DFT results

* thorium monoselenide (P-6m2): r2SCAN crystal density 9.48 g/cm^3, formation energy with respect to competing phases 75 meV per atom, E_coh 5.88 eV atom⁻¹, D(E_F) 0.57 per eV per atom [experiment: ThSe (NaCl type, Fm-3m): density = 10.18 g/cm³ (X-ray density, X-ray diffraction)]
* MoO12Y6 (R-3): r2SCAN crystal density 5.33 g/cm^3, formation energy with respect to competing phases -1 meV per atom, E_coh 6.95 eV atom⁻¹
* CuGaI4 (I-4): r²SCAN+rVV10 crystal density 5.04 g/cm^3, formation energy with respect to competing phases -27 meV per atom, E_coh 2.62 eV atom⁻¹
* calcite LuBO3 (R-3c): r2SCAN crystal density 6.89 g/cm^3, formation energy with respect to competing phases 13 meV per atom, E_coh 7.13 eV atom⁻¹ [experiment: LuBO3 (phase not stated): density = 6.9 g/cm³]
* KLaTi2O6 (Amm2): r2SCAN crystal density 5.14 g/cm^3, E_coh 6.47 eV atom⁻¹
* CaYSi4 (P-3m1): r2SCAN crystal density 3.31 g/cm^3, formation energy with respect to competing phases 91 meV per atom, E_coh 4.59 eV atom⁻¹, D(E_F) 0.36 per eV per atom
* aluminum selenide (Cc): r²SCAN+rVV10 crystal density 3.89 g/cm^3, formation energy with respect to competing phases 5 meV per atom, E_coh 4.11 eV atom⁻¹ [experiment: density = 3.91 g/cm³ (monoclinic); Al2Se3 (phase not stated): cohesive energy = 3.93 eV per atom (heats of formation)]
* LaMgSi2 (Cmmm): r2SCAN crystal density 4.20 g/cm^3, E_coh 4.37 eV atom⁻¹, D(E_F) 0.215 per eV per atom
* NaSbTe2 (R-3m): optB86b-vdW crystal density 5.28 g/cm^3 [experiment: NaSbTe2 (cubic, Fm-3m): density = 5.24 g/cm³ (calculated from lattice parameters; quenched, metastable)]
* CdGaI3 (R-3): r²SCAN+rVV10 crystal density 5.12 g/cm^3, formation energy with respect to competing phases 85 meV per atom, E_coh 2.24 eV atom⁻¹
* CuGeInS4 (I-4): r²SCAN+rVV10 crystal density 4.24 g/cm^3, formation energy with respect to competing phases 7 meV per atom, E_coh 3.85 eV atom⁻¹ [experiment: CuGeInS4 (tetragonal): density = 4.02 g/cm³ (directly measured density)]
* CuO8W2Y (P-1): r²SCAN+rVV10 crystal density 7.10 g/cm^3, E_coh 6.49 eV atom⁻¹